DFT results

At the SOGGA11 level, IrSn [P-3m1, no. 164] shows a density of states within about 0.4 eV of the Fermi energy of 0.415 states/eV per atom.
According to PBEsol, neutral Ge on the Te site in Sc10Ge3Te3 [P-62m, no. 189] (32 atoms/cell) has a density of states within about 0.4 eV of the Fermi energy of 0.796 states/eV per atom.
At the r2SCAN+D3(BJ) level, a Se dopant on a Te site in V3Te2 [I4/mmm, no. 139] (1-in-10 replacement) shows a density of states within about 0.4 eV of the Fermi energy of 0.681 states/eV per atom.
At the vdW-DF3-opt2 level, A15 V3Pd shows a density of states within about 0.4 eV of the Fermi energy of 1.357 states/eV per atom.
According to PBEsol, a Hf dopant on a Zr site in Zr2TiSn [P4/mmm, no. 123] (1-in-16 replacement) has a density of states within about 0.4 eV of the Fermi energy of 1.227 states/eV per atom.
At the PBEsol level, the neutral Co vacancy (next to 12 Co) in Co3Zn [P4/mmm, no. 123] (32 atoms/cell) shows a density of states within about 0.4 eV of the Fermi energy of 1.072 states/eV per atom, a spin polarization near the Fermi level of -59.64 %, a M_tot per cell of 34.25 μ_B and a largest atomic spin magnetic moment of 1.716 μ_B.
At the r2SCAN level, Pb substituting for Si in SrAgCuSi2 [I-4m2] (1 in 10) shows a density of states within about 0.4 eV of the Fermi energy of 0.317 states/eV per atom.
According to OFR2, Sr2Pt3AuAs4 [P-4m2, no. 115] has a density of states within about 0.4 eV of the Fermi energy of 0.393 states/eV per atom.